{"compound": "Ba3O9SnTi2", "space_group": "P4/mmm, no. 123", "system": "at a pressure of 4 GPa", "method": "PBE", "cell length a [Å]": 4.050, "lattice parameter c [Å]": 12.11, "ρ [g/cm^3]": 6.440, "average distance from each atom to its closest neighbor [Å]": 2.167, "shortest bond length from Ti to its first coordination sphere [Å]": 1.964, "longest Ti bond length in the first coordination shell [Å]": 2.025}
{"compound": "Ti2Te2P", "system": "sheet", "method": "r2SCAN", "cell length a [Å]": 3.649, "average distance from each atom to its closest neighbor [Å]": 2.605, "geometric thickness (center to center of the outermost atoms) [Å]": 6.276}
{"compound": "K2Ni2O5Rb4", "space_group": "P42/mnm, no. 136", "method": "PBE+U", "cell length a [Å]": 6.799, "lattice parameter c [Å]": 12.30}
{"compound": "As2In7N2P3", "space_group": "Cm, no. 8", "system": "-1% isotropic strain within the (010) plane", "method": "PBEsol", "cell length a [Å]": 13.14, "b-axis length [Å]": 4.048, "lattice parameter c [Å]": 11.82, "ρ [g/cm^3]": 5.698, "average distance from each atom to its closest neighbor [Å]": 2.376, "shortest bond length from As to its first coordination sphere [Å]": 2.575}
{"compound": "MoS2Se2Sn", "space_group": "P3m1, no. 156", "method": "PBE+D3(BJ)", "cell length a [Å]": 3.431, "lattice parameter c [Å]": 12.18, "ρ [g/cm^3]": 5.842, "average distance from each atom to its closest neighbor [Å]": 2.552, "shortest bond length from S to its first coordination sphere [Å]": 2.461, "longest S bond length in the first coordination shell [Å]": 2.565}
{"compound": "Cr3Se4", "system": "atomically thin sheet", "method": "PBEsol", "cell length a [Å]": 3.591, "average distance from each atom to its closest neighbor [Å]": 2.500, "geometric thickness (center to center of the outermost atoms) [Å]": 9.027}
{"compound": "CaPbTe2", "space_group": "P4/mmm, no. 123", "system": "+1.6% isotropic strain within the (001) plane", "method": "PBE", "cell length a [Å]": 4.667, "lattice parameter c [Å]": 6.464, "ρ [g/cm^3]": 5.926, "average distance from each atom to its closest neighbor [Å]": 3.232, "shortest bond length from Pb to its first coordination sphere [Å]": 3.232, "longest Pb bond length in the first coordination shell [Å]": 3.300}
{"compound": "Sn2GeSiO8", "space_group": "C2", "method": "PBEsol", "cell length a [Å]": 7.028, "b-axis length [Å]": 7.019, "lattice parameter c [Å]": 7.671, "ρ [g/cm^3]": 4.091, "average distance from each atom to its closest neighbor [Å]": 1.741, "lattice angle β of the conventional cell [deg]": 90.37}